Computed values

- orthorhombic ZrWN₃ (Cmcm): r2SCAN D_calc 9.86 g/cm³, E_coh 6.71 eV atom⁻¹, total density of states (TDOS) at EF 0.26 per eV per atom
- LiTl2VO4 (Cmc21): r²SCAN+rVV10 D_calc 6.88 g/cm³, formation energy ΔEcp relative to the most competing phases 40 meV per atom, E_coh 4.78 eV atom⁻¹
- monoclinic TiCl₃ (C2/m): r²SCAN+U+rVV10 D_calc 2.64 g/cm³, formation energy ΔEcp relative to the most competing phases -106 meV per atom [measured: TiCl3 (hexagonal): density = 2.64 g/cm³ (298 K)]
- hexagonal Ti₃Cd₅B₄ (P6̄m2): r2SCAN D_calc 7.25 g/cm³, formation energy ΔEcp relative to the most competing phases 9 meV per atom, E_coh 4.25 eV atom⁻¹, total density of states (TDOS) at EF 0.25 per eV per atom
- TiVB4 (Immm): r2SCAN D_calc 4.84 g/cm³, formation energy ΔEcp relative to the most competing phases 6 meV per atom, E_coh 6.63 eV atom⁻¹, total density of states (TDOS) at EF 0.29 per eV per atom
- tetragonal Mg₂NiH₄ (P4̄2m): r2SCAN D_calc 2.89 g/cm³, formation energy ΔEcp relative to the most competing phases 123 meV per atom, E_coh 2.66 eV atom⁻¹, total density of states (TDOS) at EF 0.15 per eV per atom [measured: Mg2NiH4 (C2/c): density = 2.72 g/cm³]
- orthorhombic K₃VO₄ (Pmn2₁): r2SCAN D_calc 2.40 g/cm³, E_coh 4.65 eV atom⁻¹
- clinopyroxene CaMgSi₂O₆, without spin polarization: PBE D_calc 3.15 g/cm³, E_coh 6.04 eV atom⁻¹ [measured: CaMgSi2O6 (diopside, C2/c): density = 3.275 g/cm³ (298 K)]
- tetragonal LuFe₂Si₂ (I4/mmm): r2SCAN D_calc 7.61 g/cm³, formation energy ΔEcp relative to the most competing phases -39 meV per atom, E_coh 5.16 eV atom⁻¹, total density of states (TDOS) at EF 0.30 per eV per atom
- hexagonal SrMnO₃ (P6₃mc): r²SCAN+U D_calc 5.02 g/cm³
- tetragonal SrO₂ (I4/mmm): r2SCAN D_calc 4.76 g/cm³, formation energy ΔEcp relative to the most competing phases 9 meV per atom, E_coh 4.58 eV atom⁻¹ [measured: density = 4.71 g/cm³ (tetragonal, X-ray density)]
- orthorhombic Fe(OH)Cl (Pmc2₁): PBE D_calc 3.23 g/cm³, formation energy ΔEcp relative to the most competing phases 98 meV per atom, E_coh 3.79 eV atom⁻¹
- orthorhombic Mn₄Fe₆C (Cmmm): r2SCAN D_calc 7.11 g/cm³, formation energy ΔEcp relative to the most competing phases 115 meV per atom, E_coh 4.33 eV atom⁻¹, total density of states (TDOS) at EF 0.56 per eV per atom
- cubic CeCr₃Re₄O₁₂ (Im3̄): r²SCAN+U D_calc 9.15 g/cm³, total density of states (TDOS) at EF 0.159 per eV per atom
- La5OsS3Cl (Cm), no spin: r2SCAN D_calc 6.35 g/cm³, E_coh 5.65 eV atom⁻¹, total density of states (TDOS) at EF 0.82 per eV per atom
- tetragonal AcOCl (P4/nmm): r2SCAN D_calc 7.15 g/cm³, formation energy ΔEcp relative to the most competing phases -233 meV per atom, E_coh 6.06 eV atom⁻¹ [measured: density = 7.23 g/cm³ (tetragonal)]